decomposition of Ta(CH<sub>3</sub>)<sub>3</sub>Cl<sub>2</sub>* to Ta(CH<sub>3</sub>)<sub>3</sub>Cl* + Cl* over aluminum-terminated Al<sub>3</sub>Ta(110) with preadsorbed hydrogen (17.2 atoms/nm²), in-plane cell area 1.4 nm² by RPBE//rev-vdW-DF2 (remark: the barrier may be too high, as the path starts above the reactants' lowest state; the surface itself rearranges; the layer rearranges into a higher form than its reference, and a lower one may exist; the search may have missed a lower arrangement of the layer; may include a further rebuilding of the surface; any barrier to entering the layer is left out) → energy of the transition state relative to the gas-phase reactant 1.42 eV
surface reaction Ir(acac)3* -> Ir(CH<sub>3</sub>C(O)CC(CH<sub>3</sub>)O)(acac)2* + H* on the (211) surface of Ir precovered with 5.5 H per nm², 1.82 nm² cell, acac: acetylacetonate by optB88-vdW//rev-vdW-DF2 (remark: the same calculation in rev-vdW-DF2 missed its lab check on clean surfaces' barriers; any barrier to entering the layer is left out) → energy of the transition state relative to the gas-phase reactant -0.97 eV
cleavage of Si<sub>3</sub>H<sub>8</sub>* into SiH<sub>3</sub>SiH<sub>2</sub>SiH<sub>2</sub>* and H* on CsCl-structured RuSi(110) with Ru/Si termination and 12.3 preadsorbed O per nm², in-plane cell area 0.97 nm² by r2SCAN+rVV10//rev-vdW-DF2 (remark: the same calculation in rev-vdW-DF2 missed its lab check on clean surfaces' barriers; the layer has a lower arrangement that the search missed; the surface itself rearranges; counts from the reactant's rearranged layer; the search may have missed a lower arrangement of the layer; may include a further rebuilding of the surface; any barrier to entering the layer is left out) → energy of the transition state relative to the gas-phase reactant 0.09 eV
surface reaction N<sub>2</sub>H<sub>4</sub>(ads) → 2 NH<sub>2</sub>(ads) on Rh(111) with 1.3 preadsorbed Cp ligands per nm², in-plane cell area 1.57 nm² by RPBE//rev-vdW-DF2 (remark: any barrier to entering the layer is left out) → energy of the transition state relative to the gas-phase reactant -0.03 eV
AlCl3(ads) → AlCl2(ads) + Cl(ads) over EtCp-precovered (3.0 per nm²) Al/Ni-terminated NiAl(110), 1.64 nm² of surface per periodic cell by rev-vdW-DF2 (remark: this method missed its lab check on clean surfaces' barriers; any barrier to entering the layer is left out) → energy of the transition state relative to the gas-phase reactant -0.90 eV
the reaction H2O* → OH* + H* on Ru(0001) precovered with 2.9 PF3 per nm², 1.02 nm² cell by rev-vdW-DF2 (remark: this method missed its lab check on clean surfaces' barriers; any barrier to entering the layer is left out) → energy of the transition state relative to the gas-phase reactant 0.18 eV
reaction MoCp2Cl2* → MoCpCl2* + (Cp)* on Mo(110) precovered with 11.4 H per nm², in-plane cell area 1.75 nm² by RPBE//rev-vdW-DF2 (remark: any barrier to entering the layer is left out; DFT didn't follow the whole path) → energy of the transition state relative to the gas-phase reactant 1.04 eV
the reaction WCl5* → WCl4* + Cl* on Si-terminated tetragonal WSi2(112) precovered with 4.8 CH3 per nm², 1.24 nm² cell by optB88-vdW//rev-vdW-DF2 (remark: the same calculation in rev-vdW-DF2 missed its lab check on clean surfaces' barriers; the surface itself rearranges; the layer rearranges into a higher form than its reference, and a lower one may exist; getting through the layer probably has a higher barrier) → energy of the transition state relative to the gas-phase reactant -0.08 eV
elementary step SiH<sub>3</sub>N(CH<sub>3</sub>)<sub>2</sub>* → SiH<sub>2</sub>N(CH<sub>3</sub>)<sub>2</sub>* + H* on NiSi(111) (Ni/Si termination) precovered with 1.9 cyclopentadienyl (Cp) per nm², in-plane cell area 1.54 nm² by optB88-vdW//rev-vdW-DF2 (remark: the same calculation in rev-vdW-DF2 missed its lab check on clean surfaces' barriers; the saddle has no imaginary mode on a rigid slab; any barrier to entering the layer is left out; the saddle is mainly another motion than the bond's breaking) → energy of the transition state relative to the gas-phase reactant -0.76 eV
the reaction Cu(hfac)(cod)* → Cu(cod)* + hfac* on Al-terminated θ-CuAl2(001) precovered with 3.8 CH3 per nm², 1.83 nm² cell, cod: 1,5-cyclooctadiene, hfac: hexafluoroacetylacetonate by rev-vdW-DF2 (remark: this method missed its lab check on clean surfaces' barriers; the surface itself rearranges; the search may have missed a lower arrangement of the layer) → energy of the transition state relative to the gas-phase reactant -2.99 eV
reaction Si2Cl6* → SiCl2SiCl3* + Cl* on Si-terminated PtSi(011) (axes b < a < c) precovered with 3.8 PF3 per nm², in-plane cell area 1.58 nm² by RPBE//rev-vdW-DF2 (remark: the layer has a lower arrangement that the search missed; the surface itself rearranges; DFT didn't follow the whole path) → energy of the transition state relative to the gas-phase reactant 3.10 eV
loss of one F atom from adsorbed SiF<sub>3</sub>N(CH<sub>3</sub>)<sub>2</sub> to the Co/Si-terminated CoSi<sub>2</sub>(110) surface, leaving SiF<sub>2</sub>N(CH<sub>3</sub>)<sub>2</sub>* and F* by RPBE//rev-vdW-DF2 (remark: the saddle is mainly another motion than the bond's breaking) → energy of the transition state relative to the gas-phase reactant 1.17 eV
the reaction HI* → H* + I* on Si-terminated tetragonal MoSi2(112) precovered with 6.5 I per nm², 1.24 nm² cell by RPBE//rev-vdW-DF2 (remark: the layer has a lower arrangement that the search missed; the surface itself rearranges) → energy of the transition state relative to the gas-phase reactant 1.08 eV, energy of the transition state less that on the clean surface, both relative to the gas 0.87 eV
the reaction Si3H8* → SiH3SiHSiH3* + H* on Si-terminated Mo3Si(110) precovered with 7.4 Br per nm², 1.35 nm² cell by r2SCAN+rVV10//rev-vdW-DF2 (remark: the same calculation in rev-vdW-DF2 missed its lab check on clean surfaces' barriers; the saddle has no imaginary mode on a rigid slab) → energy of the transition state relative to the gas-phase reactant 0.66 eV
reaction Ti(N(CH3)2)3(Cp)* → Ti(cyclo[CCHCHCHCH])(N(CH3)2)3* + H* on Si-terminated C54-TiSi2(111) precovered with 17.6 Ti per nm², in-plane cell area 1.82 nm² by optB88-vdW//rev-vdW-DF2 (remark: the same calculation in rev-vdW-DF2 missed its lab check on clean surfaces' barriers; the program warned about an electronic state) → energy of the transition state relative to the gas-phase reactant -3.45 eV
decomposition of Ta(CH<sub>3</sub>)<sub>3</sub>Cl<sub>2</sub>* to Ta(CH<sub>2</sub>)(CH<sub>3</sub>)<sub>2</sub>Cl<sub>2</sub>* + H* over silicon-terminated TaSi<sub>2</sub>(10-12) with preadsorbed tantalum (17.7 atoms/nm²), in-plane cell area 1.53 nm² by rev-vdW-DF2 (remark: this method missed its lab check on clean surfaces' barriers; the layer has a lower arrangement that the search missed) → energy of the transition state relative to the gas-phase reactant -4.65 eV, energy of the transition state less that on the clean surface, both relative to the gas -3.92 eV